[r²SCAN+rVV10, from the elastic constants] LuOI (R-3m): longitudinal sound speed of a polycrystal = 3.04 km/s, shear sound speed of a polycrystal = 1.71 km/s, Debye temperature from the elastic constants = 186 K
[PBEsol, for the best-conducting or the mean polarisation] Ti3CSb (Cmcm), wavelength: 633, thickness: 10: energy of the lowest plasmon for the best-conducting or the mean polarisation = 18.43 eV
[r²SCAN+rVV10] RbYSe2 (R-3m): density = 4.57 g/cm³, energy above competing phases = -173 meV/atom, cohesive energy = 4.69 eV/atom
[PBEsol] ThNb2Si2C (P4/mmm): logarithmic mean energy of the phonons that couple = 21.8 meV, London penetration depth without defects = 91 nm, coherence length without defects = 315 nm, spread of the superconducting gap over the Fermi surface = 57 %, product of λ and the phonons' mean square energy = 431 meV²
[r2SCAN] theta-CuGa2: phonon-limited resistivity at 300 K = 7.3 μΩ cm
[r2SCAN] NiP (Pbca): energy of formation = -0.47 eV/atom
[PBEsol] TiH (Fm-3m): energy of formation = -0.41 eV/atom
[r2SCAN] Pt2Ga3 (P-3m1): energy of formation = -0.64 eV/atom
[a calculation of effective masses (r²SCAN on HSE06+D3's structure, without spin-orbit coupling)] ZrGeTe4 (Cmc21): mean hole mass = 0.51 mₑ, density-of-states mass of the electrons = 0.63 mₑ, electron mass in the lightest direction = 0.31 mₑ, electron mass in the heaviest direction = 0.41 mₑ, electrons' distance to the next band at their edge = 0.00 eV, density-of-states mass of the holes = 0.60 mₑ
[time-dependent LDA] LiRaCl3 (Pm-3m): main peak of electron energy loss by TDDFT = 23.2 eV
[r²SCAN+rVV10] Cu2MgSiTe4 (P-42m): theoretical band gap = 0.00 eV
[r2SCAN] BaSrInNbO6 (F-43m): net moment = 0.00 μB/atom
[PBEsol] CaBi (P63/mmc): net moment = 0.00 μB/atom
[r2SCAN] Rb4WO5 (Cm): density = 4.50 g/cm³, energy above competing phases = 52 meV/atom, cohesive energy = 4.54 eV/atom
[r2SCAN] HfZrO2Se2 (P4mm): net moment = 0.00 μB/atom
[r2SCAN] LiRh2Sb (Fm-3m): density = 9.60 g/cm³, energy above competing phases = -93 meV/atom, cohesive energy = 4.35 eV/atom, states at Fermi level = 0.42 per eV per atom
[r²SCAN+rVV10] TlPN2 (R32): theoretical least direct gap = 2.33 eV
[r2SCAN] Y4PdAg3 (Im-3m): density = 7.03 g/cm³, energy above competing phases = 20 meV/atom, cohesive energy = 4.10 eV/atom, states at Fermi level = 0.59 per eV per atom
[r²SCAN+rVV10] Cs2GeSbAs (Ima2): density = 4.46 g/cm³, energy above competing phases = 31 meV/atom, cohesive energy = 2.80 eV/atom
[PBEsol, for the best-conducting or the mean polarisation] KNi2As2 (I4/mmm), wavelength: 633, thickness: 10 (remark: above a zero of ε1 at 1.50 eV that is too damped to count): energy of the lowest plasmon for the best-conducting or the mean polarisation = 14.60 eV
[r²SCAN+rVV10] RbNaS (P4/nmm): density = 2.86 g/cm³, energy above competing phases = -48 meV/atom, cohesive energy = 2.98 eV/atom
[r²SCAN+rVV10] CdCl (Cmc21): net moment = 0.00 μB/atom
[r2SCAN] Th2Be2AlSi (Imm2): volume = 20.1 Å³/atom
[r²SCAN+rVV10] Sr3Ga2Se6 (C2/c): theoretical band gap = 2.61 eV
[r²SCAN+rVV10] NaTl2TaTe4 (I-42m): energy of formation = -0.49 eV/atom
[r²SCAN, averaged at 300 K] monoclinic Ba2BiTaO6: mean hole mass = 0.45 mₑ
[r2SCAN] CsCl-type RhBe: depth of absorption at 30.4 nm by TDDFT = 22.3 nm, depth of absorption at 58.4 nm by TDDFT = 5.6 nm, reflectance at 30.4 nm by TDDFT = 0.92 %, reflectance at 58.4 nm by TDDFT = 26.4 %
[r²SCAN+rVV10] Li3PO2S2 (Pbca): net moment = 0.00 μB/atom
[r2SCAN] CaHgPb (P63mc): net moment = 0.00 μB/atom
[r2SCAN] layered alpha-LiAlO2: reflectance at 58.4 nm by TDDFT = 32.2 %, reflectance at 30.4 nm by TDDFT = 1.1 %, depth of absorption at 58.4 nm by TDDFT = 4.6 nm, depth of absorption at 30.4 nm by TDDFT = 21.5 nm
[HSE06] farringtonite Mg3(PO4)2 (P21/c): theoretical least direct gap = 7.15 eV
[r2SCAN] chalcopyrite-type LiPN2, temperature: 300, doping: 19: complexity factor with 10¹⁹ holes per cm³ at 300 K = 4.1, peak power factor with holes at 300 K for 10 fs = 21.4 μW/(cm K²), peak power factor with holes at 300 K for 10 fs along the best axis = 27.5 μW/(cm K²), ratio of the best axis's peak power factor with holes at 300 K to the worst axis's at that doping = 1.5